Formula; Space group; Case; Theory; Remark; Result
amorphous phase of In-Ga-Zn-O with 1:2:1 cation stoichiometry; -; "O atom (bonded to 1 In and 3 Zn; 3.19 Å from the defect) at an O vacancy holding one H (charge +1; as H on metal; the missing O was bonded to 1 In, 1 Ga and 1 Zn; nearest metals Ga at 1.7 Å, Zn at 1.9 Å, In at 2.9 Å, Zn at 3.5 Å and Ga at 3.5 Å)"; LAK on r2SCAN geometries; "such values missed their lab check; a learned potential made the glass; includes a lasting rearrangement of the glass"; ¹⁷O quadrupole coupling constant (C_Q) -1.67 MHz
α-cristobalite SiO2(101) surface with 4.9 single silanol groups per nm²; -; "C atom (in C2H6InO3; bonded to 3 H and In) of the adsorbed product of the step O-InMe2* + O3 → O-InMe(CH2-OOOH)* (earlier: InMe3 binds at O-H and loses Me as CH4), θ = 0.61 nm⁻²"; r2SCAN+rVV10; the product may have lower forms; "interatomic distance between bonded C and H atoms 1.09 angstrom; interatomic distance between bonded C and In atoms 2.13 angstrom; z coordinate relative to the highest non-hydrogen atom of the slab without adsorbate 1.7 angstrom"
sulfur substituted for silicon at the coincidence interface joining the silicon-terminated (111) faces of NiSi2 and 3C-SiC; -; ground-state solute site, one solute per 1.13 nm² of interface, lattice-matched at 9:13 surface cells with a 13.9° twist, SiC strained by 2.9% and 2.9%; r2SCAN; an idealized interface, with no sites tried inside the SiC; "shortest S–Si interatomic distance involving the solute 2.15 angstrom; shortest S–Ni interatomic distance involving the solute 2.20 angstrom; shortest S–C interatomic distance involving the solute 2.90 angstrom; net Bader charge of the S solute -1.07 e; Voronoi polyhedral volume of the S solute atom 15.7 Å^3"
amorphous phase of In-Ga-Zn-O with 3:1:2 cation stoichiometry; -; O atom (bonded to 2 In and 1 Ga at 1.81 to 2.14 Å), defect-free quenched configuration #6; LAK on r2SCAN geometries; "such values missed their lab check; a learned potential made the glass"; ¹⁷O quadrupole coupling constant (C_Q) 4.90 MHz
Hf centre with 2 N(CH3)2 groups adsorbed at the Hf/N-terminated (100) face of HfN; -; -; r2SCAN+rVV10//rev-vdW-DF2; "the same calculation in rev-vdW-DF2 missed its lab check; the program warned about an electronic state"; formation energy referenced to solid Hf and gas-phase CH4, NH3 and H2 1.37 eV
ZrSiO4; I41/amd; vacancy of Si, charge -3, spin 1/2, about Cs symmetry, nucleus: O with 2 Zr at 2.06 to 2.15 Å and 1 O at 2.23 Å, with the most spin; HSE06; this charge is never the stable one; "¹⁷O HFC principal value Aii (lowest in magnitude) 65.4 MHz; principal component of A(¹⁷O) with the second-largest magnitude 67.7 MHz; largest-magnitude principal value of the ¹⁷O hyperfine tensor -325 MHz; A_iso^core(¹⁷O) 112 MHz"
wurtzite GaN; P63mc; Fe on Ga's site, neutral, 5 unpaired electrons, averaged over directions; HSE06 (partly with r2SCAN force constants) + T-matrix and Boltzmann transport; "the same calculation in r2SCAN missed its lab check; leaves out scattering by the defect's spin or reorientation"; defect density required to reduce the lattice thermal conductivity by 10% at 300 K 1.3e+20 cm^-3
zinc oxide (ZnO); -; complex formed by silicon incorporated on the zinc sublattice and a zinc vacancy (Si_Zn–V_Zn), charge +2, spin 1, about Cs symmetry, nucleus: Si with 4 O at 1.62 to 1.68 Å, part of the defect, 4.85 Å from the atom with the most spin; DD-PBE0 on HSE06 geometries; -; atomic spin population (Voronoi partitioning) 0.000 electrons
5-layer stack of WS2 in AbA CaC BcB CbC BcB stacking; -; registry given bottom first, anions in caps; LDA; not checked against measurements; "Ev vs. top-surface vacuum level -5.236 eV; E_CBM − E_vac (top side) -4.328 eV"
Ru monomer on Cu(100) with a quarter of the first-layer atoms replaced by Au; -; -; r2SCAN+rVV10; "the adatom is metastable, as it's lower once it enters or rearranges the surface; the added element's arrangement is assumed"; "distance to the closest Cu atom at the energetically most favorable site 2.42 angstrom; vertical distance above the outermost atom of the clean surface, at the minimum-energy site 1.54 angstrom; net Bader charge at the lowest-energy adsorption site 0.11 e; abs(μ_spin) on the adatom (Hirshfeld, lowest site) 2.35 Bohr magnetons"
reduced-density amorphous InGaZnO4 (ρ = 5.24 g cm⁻³); -; "O atom (bonded to 3 In and 1 Zn; 2.60 Å from the defect) at interstitial H (charge -1; as H on metal; nearest metals Zn at 1.8 Å, In at 1.9 Å, In at 2.8 Å, Ga at 2.8 Å and In at 3.1 Å)"; r2SCAN; "such values missed their lab check; a learned potential made the glass; usually not the lowest form at this charge"; "¹⁷O quadrupole coupling constant (C_Q) 3.16 MHz; EFG asymmetry parameter η 0.89"
substitutional P on Ni sites at the Σ3 (111)[1-10] STGB in CsCl-structured NiAl; -; 1.76 at/nm² of solute; LAK + Landauer transport; "the same calculation in r2SCAN missed its lab check on pure metals' clean boundaries; may not be converged"; "excess specific resistance relative to the clean boundary 0.329 fΩ m²; AR 1.05 fΩ m²; mean electron reflectivity 53.0 %; Landauer–Büttiker conductance per unit area 0.5067 ×10¹⁵ S/m²"
gas-phase dissociative ionization e⁻ + SiH3(NsBu2) → SiH2(NsBu2)⁺ + H + 2 e⁻; -; -; PBE0-D3(BJ)//ωB97X-D3(BJ); not checked against measurements; Eth (thermochemical, 0 K) 9.55 eV
bare Ru(0001) versus methylated amorphous SiO2 (a model of SiOCH), with 2.8 Si-CH3 and 1.4 OH per nm²; -; initial uptake of bis(2,4-dimethylpentadienyl)ruthenium with no inhibitor, precursor at 10 Pa; transition-state theory on rev-vdW-DF2//r2SCAN+rVV10 (no better than guessing on published processes); "this method missed its lab check on sticking probabilities; first steps on ideal surfaces, not a film's selectivity; one patch of a glass that a learned potential made; the slab may have a lower form; this approach missed its lab check on selectivity; uptake on Ru(0001) may be too high; uptake on SiOCH may be too low"; "base-10 logarithm of the uptake rate on Ru(0001) relative to SiOCH at 150 °C 11.5; base-10 logarithm of the uptake rate on Ru(0001) relative to SiOCH at 250 °C 10.2; base-10 logarithm of the uptake rate on Ru(0001) relative to SiOCH at 350 °C 9.3"
NH3* + I* -> NH2* + HI* on N/Ti-terminated TiN (100); -; -; harmonic transition-state theory on optB88-vdW//rev-vdW-DF2; the same calculation in rev-vdW-DF2 missed its lab check on barriers; lg(k_rev/s⁻¹) at 300 °C, site-normalised, unit coverages 12.7
polar orthorhombic (Pca21) Hf0.5Zr0.5O2 with Al on 6.25% of the cation sites and W on 3.12% of the cation sites; -; zero stress, single Zr15Hf14Al2WO64 SQS, single domain, axis 1 ∥ long axis, axis 3 ∥ P (fluorite reference); r2SCAN+rVV10; -; "clamped-ion piezoelectric coefficient e33 0.60 C/m2; e33 (internal-strain contribution) -2.55 C/m2; clamped-ion C33 448 GPa"
aqueous-phase [Ag(C2H2N3)(H2O)]; -; "linear, singlet, ligand bound by 1 ring N; ligand, in any protonation state: 1,2,4-triazole"; ωB97M-V/SMD//B3LYP-D4 with no outer waters; -; "IAO charge on Ag 0.69 e; intrinsic atomic orbital charge on the 1,2,4-triazole ligand -0.80 e; total IAO partial charge of the H₂O ligand 0.10 e; most positive IAO partial charge among the hydrogen atoms 0.440 e"
silicon-doped ZrO2, antipolar orthorhombic phase (Pbca), dopant concentration 6.25% of cation sites; -; lattice-matched to the polar phase's (111) plane under +2% biaxial strain, own minimum-energy orientation, cation disorder from a single Zr30Si2O64 SQS; r2SCAN; not checked against measurements; energy difference with respect to the film in the monoclinic phase 50.1 meV per formula unit
the reaction SiF2I* → SiF2* + I* on Si-terminated TaSi2(10-12); -; -; rev-vdW-DF2; "not checked against measurements; the surface itself rearranges"; energy change of the surface reaction, each species adsorbed on its own -0.28 eV
a-SiO2/a-InGaZnO4 stack (model 2); -; "O atom (bonded to 1 H at 0.97 Å, 2 Ga at 1.87 to 2.27 Å and 1 Zn at 2.17 Å; bonded to the added H; 5.0 Å into the amorphous InGaZnO4 from the interface) at interstitial H (charge +1; 5.0 Å into the amorphous InGaZnO4 from the interface) in a stack"; HSE06; "one small model of the interface; includes a wider rearrangement of the stack"; ground-state intrinsic atomic orbital (IAO) charge on the oxygen atom -0.79 e
the gas-phase dissociative ionization e⁻ + ZnMe(NC4H8) → Zn(NC4H8) + CH3⁺ + 2 e⁻; -; ligand: pyrrolidino; PBE0-D3(BJ)//ωB97X-D3(BJ); not checked against measurements; Eth (thermochemical, 0 K) 13.11 eV
a-Al2O3 (7.2 OH/nm²); -; "reaction O-H* + MoCl5 → O-MoCl4* + HCl at a full inhibitor layer of 1,2,4-triazole (bound by triazole + OH* → C2H2N3* + H2O; 2.7 per nm²), less one molecule per cell,, 1.11 nm² surface unit cell, gas-phase pressure of 10 Pa"; transition-state theory on HSE06-D3(BJ)//r2SCAN+rVV10; "not checked against measurements; one patch of a glass that a learned potential made; the slab has a lower form; with estimated vibrations"; "log10 of the net rate per site in s⁻¹ at 250 °C, for this reaction in the absence of competing ones 4.1; log10 of the net rate per site in s⁻¹ at 400 °C, for this reaction in the absence of competing ones 4.1; log10 of the net rate per site in s⁻¹ at 550 °C, for this reaction in the absence of competing ones 4.0"
amorphous phase of In-Ga-Zn-O with 2:1:2 cation stoichiometry; -; "O atom (bonded to 2 In and 1 Zn; 3.43 Å from the defect) at an O vacancy (charge +2; the missing O was bonded to 3 In; nearest metals In at 2.2 Å, In at 2.9 Å, In at 3.0 Å, Zn at 3.1 Å and Ga at 3.6 Å)"; HSE06 on r2SCAN geometries; "such values missed their lab check; a learned potential made the glass"; ¹⁷O quadrupole coupling constant (C_Q) 5.45 MHz
the bcc W(110) / D022 Al3Ti(112) junction; -; listed from the bottom up, matched at 12:3 surface cells, strained by up to 1.1%, close-packed rows parallel; r2SCAN; an idealized interface; "Q_Bader/A of the lower W -7.7 e/nm²; net Bader charge per unit area on the top Al3Ti 7.7 e/nm²"
Pca2₁ Hf0.5Zr0.5O2 with 6.25% La on cation sites, compensated by vacancies on 1.56% of O sites; -; (001) layer biaxially strained by -3%, one Hf15Zr15La2O63 quasirandom cell, no configurational averaging; r2SCAN+rVV10; -; "effective CN of O 3.3; d_mean(O), bond length 2.117 angstrom"
H at an interstitial site in amorphous In-Ga-Zn oxide (In:Ga:Zn = 1:3:2 at. ratio); -; structure 8, 168 atoms per cell; r2SCAN; "a learned potential made the glass; not checked against measurements; the RPA puts such levels lower in energy"; "depth of the (+1/-1) level below the conduction band edge with each charge state at its most stable site and only the hydride counted at -1 -0.75 eV; thermodynamic (+1/-1) level measured downwards from the conduction band minimum, with the site optimized separately for each charge state -0.24 eV"
hydroxylated monoclinic HfO2(-111), with 2.3 terminal OH and 2.3 bridging OH per nm²; -; "Si atom (in Cl5Si2; bonded to 3 Cl and Si, and to O of the surface) of reacted Si2Cl6 (split into Cl5Si2 (on Hf and O) and Cl (on Hf)), coverage 0.76 per nm²"; PBEsol ΔSCF on r2SCAN+rVV10 geometries; "not checked against measurements; other products may be lower"; Si 2p3/2 BE shift (reference: Si attached to Si and 3 Cl in Si2Cl6 vapor) -1.65 eV
a-TiO2 (4.1 OH/nm²); -; "bis(ethylcyclopentadienyl)ruthenium adsorbed on a full inhibitor layer of acetic acid (bound by AcOH + OH* → C2H3O2* + H2O; 4.1 per nm²), 1.46 nm² surface unit cell, gas-phase pressure of 10 Pa"; transition-state theory on r2SCAN+rVV10; "not checked against measurements; one patch of a glass that a learned potential made; with estimated vibrations"; log₁₀ of the equilibrium fractional surface coverage of the undissociated molecule at 250 °C, reactions excluded -5.7
amorphous RuO2 film on Ru(0001) bearing 3.8 OH/nm² (model of the native oxide on Ru); -; reaction O-H* + RuO4 → O* and (RuO4·H)*, A = 1.57 nm² per cell; r2SCAN+rVV10; "this method missed its lab check on barriers; a structure isn't fully relaxed; includes a rearrangement of the surface; its electronic state is in doubt; one patch of a glass that a learned potential made; other bonds change too"; ETS − EIS, with the adsorbed state as initial state (IS) 1.01 eV
4H-CSi; -; silicon self-interstitial (Si_i), 4H polytype, charge -1, spin 1/2, about C1 symmetry, nucleus: C with 4 Si at 1.87 to 1.92 Å, 2.66 Å from the atom with the most spin; r2SCAN on HSE06 geometries; "this charge is never the stable one; in a test radical the isotropic part was over 25% off the all-electron value"; "A_iso(¹³C) 34.3 MHz; ¹³C anisotropic hyperfine parameter b (A∥ = a + 2b) 3.68 MHz"
dissociation of adsorbed SiH2CH3 into adsorbed CH3 and SiH2 on the Si-terminated Mo3Si(110) surface; -; -; rev-vdW-DF2; not checked against measurements; energy change of the surface reaction, each species adsorbed on its own 0.25 eV
formation of Al(N(CH3)2)Cl* and N(CH3)2* from Al(N(CH3)2)2Cl* on the Al3Ta(110) slab terminated by Al atoms; -; -; harmonic transition-state theory on optB88-vdW//rev-vdW-DF2; the same calculation in rev-vdW-DF2 missed its lab check on barriers; "log10 of the rate constant of the forward reaction in s⁻¹ at 200 °C 3.0; log10 of the rate constant of the forward reaction in s⁻¹ at 300 °C 4.8; log10 of the rate constant of the forward reaction in s⁻¹ at 400 °C 6.0; lg(k_rev/s⁻¹) at 300 °C, site-normalised, unit coverages 7.4; log10 of the reactive sticking probability at 300 °C 0.0"